With r²SCAN+rVV10, we obtain for a dopant–vacancy pair (Fe on Ti, vacancy on O) at the 180° domain wall parallel to (100) in tetragonal PbTiO3 (with a and b clamped to SrTiO3, charge +1, defect at (0.5, 0.5, 0.5) and (0, 0.5, 0.5) of the non-polar parent's cell, one defect per 65 Å² of wall) (remark: not checked against measurements; uncorrected for its images' field, which can attract the wall) a binding energy to the wall (positive if they attract) of 0.336 eV and a size of its energy difference between the two domains of 0.001 eV.
Calculations on an interstitial O at the 180° domain wall on (010) in polar orthorhombic (Pca21) Hf0.5Zr0.5O2 (wall: locally Pbca with tetragonal pattern reversed and polar layers in register, cation order: alternating planes along c, charge: -2, defect position: (0, 0, 0.5) in nonpolar parent cell, wall area per defect: 53 Å²) with HSE06 on r²SCAN+rVV10 geometries (remark: not checked against measurements; the defect partly reverses its neighbours; the defect changes its form as the wall passes; a layer can be half reversed, so the wall's places are only nominal; the extra O can hold its layer partly reversed; uncorrected for its images' field, which can attract the wall) yield a binding energy to the wall (positive if they attract) of 0.027 eV.
With HSE06 on r²SCAN+rVV10 geometries, we obtain for O_N substitutional defect at the 180° DW on (21-30) in wz-GaN (IDB* wall with one kink per 2.5 unit cells, moving by kink propagation, q = +1, wall area per defect 87 Å²) (remark: not checked against measurements; uncorrected for its images' field, which can attract the wall) a binding energy to the wall (positive if they attract) of 0.198 eV and a size of its energy difference between the two domains of 0.000 eV.
With PBEsol on r²SCAN+rVV10 geometries, we obtain for Si_Al substitutional defect at the 180° DW on (11-20) in wz-AlN (armchair IDB, q = +1, 107 Å² of boundary per defect) (remark: not checked against measurements; uncorrected for its images' field, which can attract the wall) a binding energy to the wall (positive if they attract) of 0.038 eV and a size of its energy difference between the two domains of 0.000 eV.